Simulation summary

In4SnSe8 (R3m)
functional: r2SCAN+rVV10
bulk modulus: 48 GPa

ZrRhIr₂ (P4/mmm)
functional: r2SCAN
bulk modulus: 270 GPa

Ni₂CuAl₃ (P4/mmm)
functional: r2SCAN
bulk modulus: 163 GPa

ZrTaCo4 (F-43m)
functional: r2SCAN
bulk modulus: 199 GPa

potassium hyperoxide (P2₁/c)
functional: r2SCAN
bulk modulus: 27 GPa

LaAu₆Al₃ (P1)
functional: r2SCAN
bulk modulus: 106 GPa

C2S2Cl4 (P21/c)
functional: r2SCAN+rVV10
bulk modulus: 12 GPa

ScMgInSn (Pmmm)
functional: r2SCAN
bulk modulus: 63 GPa

Au₂SiBi (R3̄m)
functional: r2SCAN
bulk modulus: 100 GPa

Y₇Cu₂Te₂ (Imm2)
functional: r2SCAN
bulk modulus: 60 GPa

Cr₄WF₁₂ (I4/mmm)
functional: r2SCAN+U
bulk modulus: 62 GPa

barium hexafluoroplumbate(IV) (R3̄)
functional: r2SCAN
bulk modulus: 42 GPa

ordered Hf₀.₅Zr₀.₅Fe₂ (F4̄3m)
functional: r2SCAN
bulk modulus: 144 GPa

V4AuGaC2 (P-6m2)
functional: r2SCAN
bulk modulus: 199 GPa

TaCrSi₄ (C2/m)
functional: r2SCAN
bulk modulus: 197 GPa

La₂RhPt₃Al₄ (P4̄m2)
functional: r2SCAN
bulk modulus: 127 GPa